Simulation summary

compound & space group & method & result \\
\hline
rhombohedral Ga$_3$MnNb$_2$ & R$\bar{3}$m, rhombohedral & r2SCAN & volume 15.2 Å3/atom \\
Sb(CH3)(N3)2 & P-1 & r2SCAN+rVV10 & electron effective mass m$_e$* at 16° from the (001) normal 1.9 m0; electron effective mass at 16° from [1$\bar{1}$0] 2.8 m0; electron effective mass at 8° from [110] 8.4 m0 \\
cubic AlNi$_2$Mg$_3$ & Fd$\bar{3}$m, cubic & r2SCAN & wavelength at the reflectance minimum 430 nm; reflectance at the dip 56 % \\
orthorhombic MnRb$_2$SiS$_4$ & Fddd, orthorhombic & r2SCAN+rVV10 & electron occupation of the 4p subshell per rubidium atom 6.0; DOS-weighted average of E − E$_{VBM}$ over occupied Rb 4p states -10.62 eV; electron occupation of the 3d subshell per manganese atom 5.3; DOS-weighted average of E − E$_{VBM}$ over occupied Mn 3d states -2.29 eV; electron occupation of the 3p subshell per silicon atom 2.3; electron occupation of the 3p subshell per sulfur atom 4.9 \\